DFT results

## Si at the Σ7 (321)[-111] symmetric tilt grain boundary in fcc Ir, 1.21 solute atoms per nm²
RPBE results
remark: the same calculation in r2SCAN missed its lab check
segregation energy at the most stable site, relative to the most stable site in bulk Ir (negative = bound): -0.90 eV